compound & space group & functional & remark & result \\
\hline
Rb$_{4}$NaEr$_{2}$(SeO$_{3}$)F$_{9}$ & R3m, no. 160 & r2SCAN+rVV10 & 4f moments left out & net moment 0.0 μB per atom \\
CaLa$_{4}$O$_{6}$ & C2/m, no. 12 & r2SCAN & - & width of the clear window above the lowest plasmon 0.00 eV; width of the hyperbolic range of photon energy 1.08 eV; chroma C* 41; lightness L* 49; redness a* 20; yellowness b* 35 \\
La$_{7}$Y$_{2}$BiP$_{6}$S$_{2}$ & R$\bar{3}$, no. 148 & r2SCAN & - & density 5.47 g/cm³; energy above competing phases 45 meV/atom; cohesive energy 5.48 eV/atom; states at Fermi level 0.22 per eV per atom \\
Y$_{2}$HfO$_{5}$ & Cmcm, no. 63 & r2SCAN, Reuss's bound at 300 K & - & Reuss bulk modulus at 300 K by r2SCAN 149.5 GPa \\